WC gives V2Fe3Al [P4/mmm] a net moment of 0.15 μB/atom.